clean ruthenium (0001) surface, reaction Ru(EtCp)2 → C14H17Ru* + H* (by C-H scission; Ru(EtCp)2 = bis(ethylcyclopentadienyl)ruthenium) at a full inhibitor layer of butylamine (bound by BuNH2 → C4H10N* + ½ H2; 2.5 per nm²), 1.57 nm² supercell, gas pressure 10 Pa / transition-state theory on r2SCAN+rVV10 (remark: not checked against measurements; an unconfirmed saddle; with estimated vibrations) / activation energy for reaction out of the adsorbed state from the Arrhenius equation at 250 °C: 0.71 eV / lg(A/s⁻¹) for the forward reaction of the adsorbed reactant, T = 250 °C: 12.8 / decadic logarithm of the rate coefficient in s⁻¹ for reaction out of the adsorbed state at 250 °C: 6.0 / log10(k$_{rev}$/s⁻¹) at 250 °C: 5.3 / log10 of the reactive uptake coefficient at 250 °C: -4.6
clean copper (111) surface, reaction Hf(NEtMe)4 → C12H31HfN4* + H* (by C-H scission; Hf(NEtMe)4 = tetrakis(ethylmethylamido)hafnium) at a full inhibitor layer of butylphosphonic acid (bound by BuPO3H2 → PC4H10O3* + ½ H2; 5.4 per nm²), 1.48 nm² supercell, gas pressure 10 Pa / transition-state theory on optB88-vdW//r2SCAN+rVV10 (remark: not checked against measurements; a surface atom is drawn up, over an unknown barrier; from a constrained structure, not a true saddle; with estimated vibrations) / activation energy for reaction out of the adsorbed state from the Arrhenius equation at 250 °C: 3.47 eV / decadic logarithm of the rate coefficient in s⁻¹ for reaction out of the adsorbed state at 250 °C: -21.0 / log10 of the reactive uptake coefficient at 250 °C: -34.6
AlN(0001) with θ(NH$_2$) = 0.75 and θ(NH$_3$) = 0.25 per top-layer Al atom, reaction RuCpEt(CO)2 → Ru(C5H5)Et(CO)* + CO (RuCpEt(CO)2 = dicarbonyl(cyclopentadienyl)(ethyl)ruthenium), 1.00 nm² supercell, gas pressure 10 Pa / transition-state theory on r2SCAN+rVV10 (remark: this method missed its lab check on sticking probabilities; a lower path may exist; the polar slab has an unscreened field) / activation energy for reaction out of the adsorbed state from the Arrhenius equation at 250 °C: 2.20 eV / lg(A/s⁻¹) for the forward reaction of the adsorbed reactant, T = 250 °C: 13.8 / decadic logarithm of the rate coefficient in s⁻¹ for reaction out of the adsorbed state at 250 °C: -7.4 / log10(k$_{rev}$/s⁻¹) at 250 °C: 7.5 / log10 of the reactive uptake coefficient at 250 °C: -19.8
amorphous HfO$_2$ surface bearing 6.7 OH groups per nm², reaction [C4H10O3P]H* + Hf(NEtMe)4 → [C4H10O3P]Hf(NEtMe)3* + HNEtMe (Hf(NEtMe)4 = tetrakis(ethylmethylamido)hafnium) at a full inhibitor layer of butylphosphonic acid (bound by BuPO3H2 + OH* → PC4H10O3* + H2O; 3.3 per nm²), 1.19 nm² supercell, gas pressure 10 Pa / transition-state theory on optB88-vdW//r2SCAN+rVV10 (remark: not checked against measurements; from a constrained structure, not a true saddle; one patch of a glass that a learned potential made; with estimated vibrations) / activation energy for reaction out of the adsorbed state from the Arrhenius equation at 250 °C: 0.49 eV / decadic logarithm of the rate coefficient in s⁻¹ for reaction out of the adsorbed state at 250 °C: 4.6 / log10(k$_{rev}$/s⁻¹) at 250 °C: 3.1 / log10 of the reactive uptake coefficient at 250 °C: -6.2
clean molybdenum (110) surface, reaction MoO2Cl2 → MoOCl2* + O* at a full inhibitor layer of acetic acid (bound by AcOH → C2H3O* + O* + ½ H2; 3.9 per nm²), 1.54 nm² supercell, gas pressure 10 Pa / transition-state theory on optB88-vdW//r2SCAN+rVV10 (remark: not checked against measurements; its electronic state is in doubt; with estimated vibrations) / activation energy for reaction out of the adsorbed state from the Arrhenius equation at 400 °C: 0.13 eV / decadic logarithm of the rate coefficient in s⁻¹ for reaction out of the adsorbed state at 400 °C: 12.3 / log10(k$_{rev}$/s⁻¹) at 400 °C: 8.7 / log10 of the forward rate per site in s⁻¹ at 400 °C, ignoring the reverse reaction: 4.2
amorphous Al2O3 with 7.2 OH per nm², reaction O-H* + MoO2Cl2 → O-MoO2Cl* + HCl at a full inhibitor layer of dichlorodimethylsilane (bound by SiMe2Cl2 + H* → SiC2H6Cl* + HCl; 3.6 per nm²), less one molecule per cell,, 1.11 nm² cell, gas at 10 Pa / transition-state theory on optB88-vdW//r2SCAN+rVV10 (remark: not checked against measurements; one patch of a glass that a learned potential made; the slab has a lower form; with estimated vibrations) / activation energy for reaction out of the adsorbed state from the Arrhenius equation at 400 °C: 1.25 eV / decadic logarithm of the rate coefficient in s⁻¹ for reaction out of the adsorbed state at 400 °C: 2.1 / log10(k$_{rev}$/s⁻¹) at 400 °C: 10.7 / log10 of the reactive uptake coefficient at 400 °C: -9.5
amorphous MoO$_3$ with 4.1 OH/nm² (model of the native oxide on Mo), reaction OH* + EtOH → OEt* + H2O (EtOH = ethanol), 1.46 nm² supercell, gas pressure 10 Pa / transition-state theory on rev-vdW-DF2//r2SCAN+rVV10 (remark: this method missed its lab check on sticking probabilities; one patch of a glass that a learned potential made) / activation energy for reaction out of the adsorbed state from the Arrhenius equation at 250 °C: 0.87 eV / decadic logarithm of the rate coefficient in s⁻¹ for reaction out of the adsorbed state at 250 °C: 4.2 / log10 of the reactive uptake coefficient at 250 °C: -3.3
amorphous Si$_3$N$_4$ with surface densities of 4.3 NH$_2$ and 4.3 NH per nm², reaction NH2* + ethanedithiol → C2H5S2* + NH3 (ethanedithiol = 1,2-ethanedithiol), 1.16 nm² supercell, gas pressure 10 Pa / transition-state theory on optB88-vdW//r2SCAN+rVV10 (remark: r2SCAN+rVV10 missed its lab check on sticking probabilities; a higher saddle may lie on the way; its edge-sharing tetrahedra may be unusually reactive; one patch of a glass that a learned potential made; the saddle covers only part of the step; the slab has a lower form) / activation energy for reaction out of the adsorbed state from the Arrhenius equation at 250 °C: 0.96 eV / decadic logarithm of the rate coefficient in s⁻¹ for reaction out of the adsorbed state at 250 °C: 1.8 / log10(k$_{rev}$/s⁻¹) at 250 °C: 12.2 / log10 of the reactive uptake coefficient at 250 °C: -7.2
amorphous SiO$_2$ surface bearing 4.1 OH groups per nm², reaction O-H* + HfCl4 → O-HfCl3* + HCl at a full inhibitor layer of butyl(dimethylamino)dimethylsilane (bound by SiMe2(nBu)(NMe2) + H* → SiC6H15* + C2H7N; 2.1 per nm²), 1.45 nm² supercell, gas pressure 10 Pa / transition-state theory on r2SCAN+rVV10 (remark: not checked against measurements; an unconfirmed saddle; one patch of a glass that a learned potential made; the slab has a lower form; with estimated vibrations) / activation energy for reaction out of the adsorbed state from the Arrhenius equation at 250 °C: 0.85 eV / lg(A/s⁻¹) for the forward reaction of the adsorbed reactant, T = 250 °C: 13.1 / decadic logarithm of the rate coefficient in s⁻¹ for reaction out of the adsorbed state at 250 °C: 4.9 / log10(k$_{rev}$/s⁻¹) at 250 °C: 11.8 / log10 of the reactive uptake coefficient at 250 °C: -4.7
clean TiN(100), reaction [C4H9O3P]H* + MoCl5 → [C4H9O3P]MoCl4* + HCl at a full inhibitor layer of butylphosphonic acid (bound by BuPO3H2 → PC4H10O3* + ½ H2; 5.6 per nm²), less one molecule per cell,, 1.78 nm² supercell, gas pressure 10 Pa / transition-state theory on r2SCAN+rVV10 (remark: not checked against measurements; an unconfirmed saddle; each molecule is taken to wait as the bound ion; the adsorbed precursor is ionized, so this holds only at about one per cell; with estimated vibrations) / activation energy for reaction out of the adsorbed state from the Arrhenius equation at 400 °C: 0.99 eV / lg(A/s⁻¹) for the forward reaction of the adsorbed reactant, T = 400 °C: 10.8 / decadic logarithm of the rate coefficient in s⁻¹ for reaction out of the adsorbed state at 400 °C: 3.3
clean tungsten (110) surface, reaction [C5H7O2]* + AlMe2(OiPr) → Me* + [C5H7O2]AlMe(OiPr)* (AlMe2(OiPr) = isopropoxodimethylaluminium) at a full inhibitor layer of acetylacetone (enol) (bound by Hacac → C5H7O2* + ½ H2; 2.7 per nm²), 1.48 nm² supercell, gas pressure 10 Pa / transition-state theory on optB88-vdW//r2SCAN+rVV10 (remark: not checked against measurements; from a constrained structure, not a true saddle; with estimated vibrations) / activation energy for reaction out of the adsorbed state from the Arrhenius equation at 250 °C: 0.97 eV / decadic logarithm of the rate coefficient in s⁻¹ for reaction out of the adsorbed state at 250 °C: 1.4 / log10(k$_{rev}$/s⁻¹) at 250 °C: 5.3 / log10 of the forward rate per site in s⁻¹ at 250 °C, ignoring the reverse reaction: -6.2
bare WC(0001), ending in W, reaction Ru(EtCp)2 → C14H17Ru* + H* (by C-H scission; Ru(EtCp)2 = bis(ethylcyclopentadienyl)ruthenium) at a full inhibitor layer of aniline (bound by aniline → C6H6N* + ½ H2; 3.4 per nm²), 0.88 nm² supercell, gas pressure 10 Pa / transition-state theory on r2SCAN+rVV10 (remark: not checked against measurements; an unconfirmed saddle; crowded by its periodic images; other bonds change too; with estimated vibrations) / activation energy for reaction out of the adsorbed state from the Arrhenius equation at 250 °C: 1.26 eV / lg(A/s⁻¹) for the forward reaction of the adsorbed reactant, T = 250 °C: 13.4 / decadic logarithm of the rate coefficient in s⁻¹ for reaction out of the adsorbed state at 250 °C: 1.3
amorphous Si2N2O with 1.7 NH2, 3.4 OH and 3.4 NH per nm², reaction N-H* + PCl3 → N-PCl2* + HCl, 1.18 nm² cell, gas at 10 Pa / transition-state theory on HSE06-D3(BJ)//r2SCAN+rVV10 (remark: r2SCAN+rVV10 missed its lab check on sticking probabilities; its edge-sharing tetrahedra may be unusually reactive; one patch of a glass that a learned potential made; the saddle covers only part of the step; the slab has a lower form) / activation energy for reaction out of the adsorbed state from the Arrhenius equation at 250 °C: 1.03 eV / decadic logarithm of the rate coefficient in s⁻¹ for reaction out of the adsorbed state at 250 °C: 1.2 / log10 of the reactive uptake coefficient at 250 °C: -9.8
Si(110), with one H on each top Si atom, reaction Si-H* + AsH3 → Si-AsH2* + H2, 1.25 nm² cell, gas at 10 Pa / transition-state theory on ωB97M-V//r2SCAN+rVV10 (remark: r2SCAN+rVV10 missed its lab check on sticking probabilities) / activation energy for reaction out of the adsorbed state from the Arrhenius equation at 250 °C: 2.39 eV / decadic logarithm of the rate coefficient in s⁻¹ for reaction out of the adsorbed state at 250 °C: -11.4 / log10(k$_{rev}$/s⁻¹) at 250 °C: -15.2 / log10 of the reactive uptake coefficient at 250 °C: -24.5
native-oxide model for ruthenium consisting of a disordered RuO$_2$ layer on Ru(0001) with 3.8 OH per square nanometre, reaction OH* + Hacac → acac* + H2O (Hacac = acetylacetone (enol)), 1.57 nm² supercell, gas pressure 10 Pa / transition-state theory on r2SCAN+rVV10 (remark: this method missed its lab check on sticking probabilities; an unconfirmed saddle; one patch of a glass that a learned potential made; with estimated vibrations) / activation energy for reaction out of the adsorbed state from the Arrhenius equation at 250 °C: 0.77 eV / lg(A/s⁻¹) for the forward reaction of the adsorbed reactant, T = 250 °C: 13.0 / decadic logarithm of the rate coefficient in s⁻¹ for reaction out of the adsorbed state at 250 °C: 5.6 / log10(k$_{rev}$/s⁻¹) at 250 °C: 12.5 / log10 of the reactive uptake coefficient at 250 °C: -0.8
clean C54-TiSi$_2$(001), reaction Ru(tmm)(CO)3 → Ru(tmm)(CO)2* + CO* (Ru(tmm)(CO)3 = tricarbonyl(trimethylenemethane)ruthenium) at a full inhibitor layer of pyridine (bound by pyridine → C5H4N* + H*; 3.8 per nm²), 1.57 nm² supercell, gas pressure 10 Pa / transition-state theory on rev-vdW-DF2//r2SCAN+rVV10 (remark: not checked against measurements; from a constrained structure, not a true saddle; the slab has a lower form; the top may be a constrained point on the way into the layer; with estimated vibrations) / activation energy for reaction out of the adsorbed state from the Arrhenius equation at 250 °C: 2.48 eV / decadic logarithm of the rate coefficient in s⁻¹ for reaction out of the adsorbed state at 250 °C: -12.4 / log10(k$_{rev}$/s⁻¹) at 250 °C: -7.8 / log10 of the reactive uptake coefficient at 250 °C: -25.5